Calculated properties

intermetallic Ba2MgSn2 (space group No. 12) / PBEsol / mean separation ⟨d⟩ between magnesium and its 10 closest neighbors 3.446 Å